| compound | space group | system | theory | lowest plasmon energy ħω_p (highest-conductivity or averaged polarization) [eV] |
|---|---|---|---|---|
| Mg1 N4 Zr3 | Pm-3m | wavelength: 633, thickness: 10 | r²SCAN, for the best-conducting or the mean polarisation | 2.51 |